crystal; space group; theory; electronic contribution to the relative permittivity at the HSE06 level
AlSnF5; P2/c; HSE06, on the structure from r2SCAN; 2.46
tetragonal Ba2Gd2O5; P4mm, #99; HSE06, on the structure from r2SCAN; 3.71
triclinic SrHg3B4O10; P1, #1; HSE06, on the structure from r2SCAN; 3.10
trigonal Cs2HfF6; P-3m1, #164; HSE06, on the structure from r2SCAN0; 2.18